At the r²SCAN level, CuIr₂Gd₂Si₃ [Amm2, No. 38] shows a density of 10.07 g/cm3, a signed distance to the hull of all other phases (positive above) of -6 meV per atom, a cohesive energy of 6.01 eV/atom and an electronic DOS g(EF) of 0.32 per eV per atom.

According to PBE, RhCoP [Pnma, No. 62] has a density of 9.02 g/cm3, a signed distance to the hull of all other phases (positive above) of 50 meV per atom, a cohesive energy of 5.36 eV/atom and an electronic DOS g(EF) of 0.88 per eV per atom.

According to HSE06, FeMnO₄ [Imma, No. 74] has a net magnetic moment μ of 0.00 μB per atom.

According to r²SCAN, HgKAs [P6₃/mmc, No. 194] has a net magnetic moment μ of 0.00 μB per atom.

At the HSE06 level, MgNiO2 [R-3m] shows a calculated minimum direct band gap of 5.25 eV.

According to r²SCAN+U, KNi4O8 [P2/m] has a largest atom-resolved magnetic moment of 0.95 Bohr magnetons, a magnetisation μ0M of 0.07 T and an abs((N_↑ − N_↓)/(N_↑ + N_↓)) at EF of 100 %.

According to r²SCAN, NiCuCl₃ [R3̄c, No. 167] has a volume per atom of 18.4 Å³/atom.

At the r²SCAN+rVV10 level, TiVF6 [R-3] shows an E_form of -3.53 eV/atom.

According to r²SCAN+U+rVV10, MnNi₂Tl₃Cl₉ [Cmmm, No. 65] has a density of 5.31 g/cm3 and a signed distance to the hull of all other phases (positive above) of 26 meV per atom.

At the r²SCAN level, rock-salt ZrN (remark: metallic, and in good metals electrons carry most of the heat) shows a Wiedemann–Franz estimate of κe at T = 300 K of 50.00 W m⁻¹ K⁻¹, a Debye average elastic wave velocity (vm) of 5.13 km/s, a maximum sound velocity over all directions of 8.75 km/s, a minimum sound velocity over all directions of 4.16 km/s, a characteristic acoustic impedance of the polycrystalline material of 58.6 MRayl and a minimum lattice thermal conductivity at 300 K (Cahill model) of 1.39 W m⁻¹ K⁻¹.

According to DD-RSH-CAM with spin-orbit coupling, Au₂PbS₂ [P4₁2₁2, No. 92] has a calculated band gap Eg of 1.93 eV.

At the HSE06 level, CoCu₂I₄ [I4̄2m, No. 121] shows a largest atom-resolved magnetic moment of 2.60 Bohr magnetons and a magnetisation μ0M of 0.00 T.